Calculated properties

Pt₂Se₃Te, freestanding sheet; vdW-DF2 (remark: doubtful); E_vac − E_CBM 5.21 eV
Bi₃SbTe₆, freestanding sheet, in-plane εxx = εyy = -1.5%; PBE+D3(BJ) (remark: doubtful); E_vac − E_CBM 3.29 eV
GaN, freestanding sheet; DFT (r2SCAN); E_vac − E_CBM 3.04 eV
InBiSb₄Se₆Te₃, freestanding sheet, in-plane εxx = εyy = +1.2%; DFT (PBEsol) (remark: doubtful); E_vac − E_CBM 4.83 eV